Simulation summary

Within HISS, a substitutional selenium impurity at the oxygen site in monoclinic HfO<sub>2</sub> (P2<sub>1</sub>/c, no. 14) (at the O site with 3 Hf neighbors (average distance 2.08 Å), spin moment 0 μB in the +6 charge state and 1 μB in the +5 charge state, with the +5 charge state in a metastable structure) (remark: it has rearranged away from the named sites; one charge is never the lowest (negative U); an unsure charge correction; such values missed their lab check) is found to have a PL FWHM (0 K, electron capture, initial charge +6) of 0.50 eV.
The 24 In atoms in reduced-density amorphous InGaZnO<sub>4</sub> (ρ = 5.53 g cm⁻³) (defect-free, melt-quenched sample 8) was studied in LAK on r2SCAN geometries (remark: such values missed their lab check, which had only other elements; a learned potential made the glass), where its mean absolute ¹¹⁵In quadrupolar coupling constant C_Q over all sites equals 206 MHz, its mean indium-115 quadrupolar coupling magnitude C_Q for the 13 atoms with 5 oxygen nearest neighbours equals 227 MHz and its mean indium-115 quadrupolar coupling magnitude C_Q for the 10 atoms with 6 oxygen nearest neighbours equals 186 MHz.
A substitutional phosphorus impurity at the silicon site complexed with interstitial hydrogen in sinoite (Si<sub>2</sub>N<sub>2</sub>O) (C1 geometry, q = -2) was studied in r2SCAN (remark: may depend on the cell's size and k-points), where its H-N bond distance at the defect site equals 1.070 Å, its d(H···O) from the defect H to the closest acceptor it faces equals 1.651 Å and its total spin moment m<sub>spin</sub> equals 0 μ_B.
Within rev-vdW-DF2, C2H5 adsorbed on Al-terminated RuAl(100) precovered with 9.3 Al per nm² (1.07 nm² cell) is found to have a minimum bond length from adsorbed-species carbon to surface aluminum of 2.01 Å, a C-H bond length of the adsorbed species of 1.10 Å and an intra-adsorbate C–C bond length of 1.53 Å.
A Cl atom (in Cl2Hf; bonded to Hf, and to Al of the surface; one of 2 alike) of the adsorbed product of the step HfCl3* → HfCl2* + Cl* (earlier: HfCl4 dissociates at its bond to Cl) on Al<sub>2</sub>O<sub>3</sub>(0001) (α phase, clean surface) (coverage 0.73 × 10¹⁴ cm⁻²) was studied in r2SCAN ΔSCF on r2SCAN+rVV10 geometries (remark: not checked against measurements; the product may have lower forms), where its ΔE<sub>B</sub>(Cl 2p3/2) relative to Hf-bonded Cl in HfCl<sub>4</sub> gas equals -1.00 eV, its initial-state component of the Cl 2p3/2 binding energy shift with respect to Cl bound to Hf in gaseous HfCl<sub>4</sub> equals -0.20 eV and its screening contribution to the Cl 2p3/2 binding energy shift with respect to Cl bound to Hf in gaseous HfCl<sub>4</sub> equals -0.80 eV.
Interstitial nitrogen in α-quartz SiO<sub>2</sub> (total magnetization (μB): 0 for q = -1, 1 for q = -2, metastable minimum for q = -1) was studied in DD-r2SCAN (remark: a lower electronic state was found; one charge is never the lowest (negative U); one vibration describes it poorly; such values missed their lab check), where its Huang–Rhys factor on the q = -1 potential energy surface, starting from the q = -2 structure equals 120, its ħω_eff, charge state q = -1, along the -1/-2 configuration coordinate equals 25 meV, its ħω_eff, charge state q = -2, along the -1/-2 configuration coordinate equals 37 meV and its free-to-bound emission linewidth at 0 K (hole capture in charge state -2) equals 0.73 eV.
Within rev-vdW-DF2, the dissociation step *CCHCCHCC → *CCHCC + *CHC on the (10-15) facet of Ru (remark: this method missed its lab check) is found to have an activation energy (E<sub>a</sub>) relative to the adsorbed reactant state of 0.90 eV.
Within ωB97M-V//ωB97X-D3(BJ), gaseous ZnMe(StBu) (name: (tert-butanethiolato)(methyl)zinc) is found to have an energy of the optimised cation relative to the vertically ionised molecule of -0.14 eV.
Within transition-state theory on rev-vdW-DF2//r2SCAN+rVV10, bis(ethylbenzene)molybdenum adsorbed on a full inhibitor layer of trimethoxy(propyl)silane (bound by Si(nPr)(OMe)3 → SiC5H13O2* + CH2O* + ½ H2; 2.0 per nm²) on clean (110) facet of Mo (A = 1.54 nm², P = 10 Pa) (remark: not checked against measurements; with estimated vibrations) is found to have a log10(θ) at adsorption-desorption equilibrium for the intact molecule, 250 °C, reactions ignored of -8.3.
Within transition-state theory on optB88-vdW//r2SCAN+rVV10, the reaction [C4H9O3P]H* + HfCl4 → [C4H9O3P]HfCl3* + HCl at a full inhibitor layer of butylphosphonic acid (bound by BuPO3H2 + H* → PC4H10O3* + H2; 5.1 per nm²) on H/Si(100)-(2×1) at one H per dimer atom (A = 1.18 nm², P = 10 Pa) (remark: not checked against measurements; from a constrained structure, not a true saddle; the products lie above the transition state; with estimated vibrations) is found to have a k<sub>B</sub> T² d ln k/dT for the reaction from the adsorbed state at 250 °C of 1.99 eV, a log10(k/s⁻¹) from the adsorbed state at 250 °C of -7.0 and a log10 of the reaction probability per surface collision at 250 °C of -19.8.
Within binary-encounter-Bethe (BEB) theory on Hartree-Fock orbitals with an ωB97M-V threshold, gaseous Se(SiH3)2 (name: bis(silyl)selenium) (remark: not checked against measurements) is found to have a total electron-impact ionization cross section at 10 eV of 0.214 Å², a total electron-impact ionization cross section at 12 eV of 0.797 Å², a total electron-impact ionization cross section at 15 eV of 2.59 Å², a total electron-impact ionization cross section at 20 eV of 5.90 Å², a total electron-impact ionization cross section at 30 eV of 10.1 Å² and a total electron-impact ionization cross section at 50 eV of 12.7 Å².
The reaction [C2H3O2]* + MoO2Br2 → Br* + [C2H3O2]MoO2Br at a full inhibitor layer of acetic acid (bound by AcOH + NH2* → C2H3O2* + NH3; 4.3 per nm²) on a-Si<sub>3</sub>N<sub>4</sub> with 4.3 NH<sub>2</sub>/nm² and 4.3 NH/nm² (in-plane cell area 1.16 nm²) was studied in r2SCAN+rVV10 (remark: not checked against measurements; its edge-sharing tetrahedra may be unusually reactive; one patch of a glass that a learned potential made; the separated products may be too high; the slab has a lower form), where its reaction energy from the separated reactants to the separated products equals 0.59 eV.
A Zn atom (bonded to 5 O; 3.13 Å from the defect) at interstitial H (charge +1; as a hydroxyl; nearest metals Ga at 2.5 Å, In at 2.5 Å, In at 2.6 Å, Ga at 2.7 Å and In at 2.8 Å) in amorphous oxide with a metal composition of In:Ga:Zn = 4:2:3 was studied in r2SCAN (remark: such values missed their lab check; a learned potential made the glass), where its ⁶⁷Zn quadrupolar coupling constant C_Q equals -18.2 MHz and its quadrupolar asymmetry parameter η<sub>Q</sub> equals 0.60.
An O atom (bonded to 2 In, 1 Ga and 1 Zn; 3.38 Å from the defect) at interstitial H (charge -1; as a hydroxyl; nearest metals Ga at 2.3 Å, Zn at 2.5 Å, In at 2.7 Å, In at 2.8 Å and Zn at 2.8 Å) in amorphous oxide with a metal composition of In:Ga:Zn = 2:1:1 was studied in r2SCAN (remark: such values missed their lab check; a learned potential made the glass; it may ionize in a larger cell; metals trap two of the electrons, and in HSE06 such forms are almost never as stable as charge +1; includes a lasting rearrangement of the glass), where its C_Q(¹⁷O) equals -3.51 MHz and its quadrupolar asymmetry parameter η<sub>Q</sub> equals 0.38.
The reaction Ga* + F* + Al(CH3)3(g) → Ga(CH3)* + AlF(CH3)2(g) at a top Ga atom (originally bonded to 5 F) on GaF<sub>3</sub>(01-12) (5-fold-coordinated site) (2.01 nm² slab cell) was studied in HSE06-D3(BJ)//r2SCAN+rVV10 (remark: not checked against measurements; a state may be metastable), where its ΔE<sub>rxn</sub> for the ligand-uptake step equals -0.50 eV.
Within ωB97M(2) with measured sublimation enthalpies and rev-vdW-DF2's formation energy of the solid, the reaction CoH(PF3)4(g) + 2 SiHCl3(g) → CoSi(s) + SiCl4(g) + 4 PF3(g) + 1/2 H2(g) + 2 HCl(g) (remark: the same calculation in ωB97M-V missed its lab check) is found to have a ΔH<sub>rxn</sub>(298 K) of 4.32 eV.